Computed values

Compound & System & Method & Remark & Increase in s-electron count within the atomic sphere relative to the same atom without the defect \\
\hline
InGaZnO$_{4}$ (amorphous, quench rate = 270 K/ps) & Ga atom (with a share of the trapped electrons; neighbours O at 1.91, 1.92 and 1.95 Å; nearest metal Ga at 2.54 Å; 4.11 Å from the defect) at an O vacancy holding one H (charge -1; as H on metal; the missing O was bonded to 1 In, 1 Ga and 2 Zn; nearest metals Ga at 1.9 Å, In at 2.2 Å, Zn at 2.2 Å, Zn at 2.7 Å and Zn at 3.6 Å) & r2SCAN & a learned potential made the glass; it may ionize in a larger cell; metals trap two of the electrons, and in HSE06 such forms are almost never as stable as charge +1 & 0.12 \\